We ran r2SCAN+rVV10 on a C atom (in C8H23N2Si; bonded to 2 H, N and C; C-N 1.50 Å, C-C 1.51 Å; one of 2 alike) of reacted SiH2(NEt2)2 (turned into C8H23N2Si (with H from the slab, on Ru)) on Ru(0001) surface with a monolayer of hydrogen adsorbed at fcc hollow sites (adsorbed at an areal density of 0.63/nm²) (remark: other products may be lower) and found that its bond distance R(C–H) is 1.09 angstrom and its height above the topmost non-hydrogen atom of the adsorbate-free surface is 3.6 angstrom. When the reaction Mo(CH2CHCH2)Cp(CO)2* + O* → Mo(CH2CHCH2)(CO)2* + cyclo[CH(O)CHCHCHCH]* on Mo(321) precovered with 10.8 O per nm² (lateral cell area: 1.67 nm²) is calculated with rev-vdW-DF2 (remark: this method missed its lab check on clean surfaces' barriers; the barrier may be far too high, as the path may not begin at the reactant's lowest pose; the clean surface was searched harder than the layer; only an estimate, as no saddle converged; it binds differently on the clean surface; the clean surface's cell may differ in width; the clean surface's value is doubtful), the change in transition-state energy from the clean surface, with both energies relative to the gas is 6.19 eV. When an O atom (bonded to 1 Si at 1.58 Å and 1 Al at 1.74 Å with an angle of 142°; bonded to the added Al; 3.6 Å into the amorphous SiO2 from the electrode's outer plane) at Al on Si's site (3.0 Å into the amorphous SiO2 from the electrode's outer plane) in a stack of W(110)/amorphous SiO2/W(110) with an excess of 1.8 O atoms nm⁻² is calculated with PBEsol ΔSCF on r2SCAN geometries (remark: atoms' shifts narrowly missed their lab check; one small model of the interface; the stack has a lower, rebuilt form; includes a wider rearrangement of the stack), the O 1s core-level shift relative to the same atom in the defect-free structure is -1.01 eV, the initial-state contribution to the O 1s core-level shift relative to the same atom without the defect is -1.01 eV and the final-state contribution to the O 1s core-level shift relative to the same atom without the defect is 0.00 eV. When the aqueous cleavage of the Si-H bond of SiH2(NH2)-H (a cluster model of hydrogen-rich nitride or polysilazane) by F⁻ (associative pathway, 3 additional explicit waters, etchant concentration 1 mol/L) is calculated with PBE0-D3(BJ)/SMD//B3LYP-D4 (remark: this method missed its lab check), the largest free energy barrier at 25 °C measured from the reactants or any preceding minimum is 65.1 kJ mol⁻¹ and the log10 of the per-bond transition state theory rate in s⁻¹ at 25 °C in 1 M etchant is 1.4. We ran binary-encounter-Bethe (BEB) theory on Hartree-Fock orbitals with an ωB97M-V threshold on gaseous Sc(iPr)Cl2 (name: dichloro(isopropyl)scandium) (remark: not checked against measurements) and found that its 70 eV total electron ionisation (EI) cross-section is 17.5 Å², its 100 eV total electron ionisation (EI) cross-section is 16.9 Å², its 200 eV total electron ionisation (EI) cross-section is 13.3 Å², its 500 eV total electron ionisation (EI) cross-section is 7.72 Å² and its 1000 eV total electron ionisation (EI) cross-section is 4.66 Å². We ran hybrid DFT (HSE06) on S on O's site next to a vacancy of O in alpha-quartz SiO2 in P3221 (charge +1, spin 1/2, about C1 symmetry, nucleus: S with 2 Si at 2.10 Å, part of the defect, 2.1 Å from the atom with the most spin) (remark: this charge is never the stable one) and found that its spin density integrated over the atom's Voronoi cell is 0.105 electrons, its l = 0 projected spin population in the atom's PAW sphere is 0.013 electrons, its Np↑ − Np↓ in the atom's PAW sphere is 0.062 electrons and its d-projected spin magnetization within the atom's PAW sphere is 0.004 electrons. When adsorbed layer of B atoms on Ir(100) (lateral cell area: 1.19 nm²) is calculated with r2SCAN+rVV10//rev-vdW-DF2, the E_f per adsorbate at 0.8 nm⁻² (average, referenced to BH3(g) and H2(g)) is -2.67 eV, the E_f per adsorbate at 2.5 nm⁻² (average, referenced to BH3(g) and H2(g)) is -2.68 eV, the E_f per adsorbate at 5.0 nm⁻² (average, referenced to BH3(g) and H2(g)) is -2.67 eV and the E_f per adsorbate at 7.6 nm⁻² (average, referenced to BH3(g) and H2(g)) is -2.53 eV. We ran r2SCAN-D4//ωB97X-D3(BJ) on the gas-phase ligand exchange ZrH3F + SiH4 → ZrH4 + SiH3F (remark: not checked against measurements) and found that its 298 K reaction enthalpy is 134.1 kJ mol⁻¹. When H2* → 2 H* on MeCp-precovered Rh(111) (2.5 MeCp nm⁻²) (lateral cell area: 1.57 nm²) is calculated with harmonic transition-state theory on r2SCAN+rVV10//rev-vdW-DF2 (remark: the same calculation in rev-vdW-DF2 missed its lab check on clean surfaces' barriers; an adsorbed state may be short-lived; only a state on top of the layer, and a chemisorbed one may have been missed; it may split as it lands; no saddle, as the path falls straight to the products; the slab's lower magnetic state isn't used), the log10 kf(200 °C) in s⁻¹ is 12.6, the log10 kf(300 °C) in s⁻¹ is 12.2 and the log10 kf(400 °C) in s⁻¹ is 11.9. We ran r2SCAN+rVV10 on layered hexagonal ZnO doped with 8.33 cat% Cd, held flat (lattice-matched in plane to wurtzite (0001), biaxially strained by +1%, one SQS supercell (Zn44Cd4O48)) and found that its cell volume divided by the number of cation sites is 22.44 Å³, its axial ratio is 1.456 and its mean in-plane stress (tensile positive) is -15.6 GPa. When Sr incorporated on the Mo sublattice in 3R-MoS2 is calculated with hybrid DFT (HSE06), the charge-state transition level (0/−) referenced to the VBM is 0.06 eV, the charge-state transition level (0/−) under the CBM is 1.24 eV, the charge-state transition level (−/2−) referenced to the VBM is 0.64 eV and the charge-state transition level (−/2−) under the CBM is 0.66 eV. We ran PBEsol on HSE06 geometries on a pair made of Y incorporated on the Zr sublattice and Cl incorporated on the O sublattice in monoclinic ZrO2 (charge -1, spin 1/2, on the O site with 3 Zr at a mean 2.09 Å, about C1 symmetry, nucleus: Zr with 6 O at 2.09 to 2.29 Å and 1 Cl at 2.46 Å, with the most spin) and found that its spin density integrated over the atom's Voronoi cell is 0.305 electrons.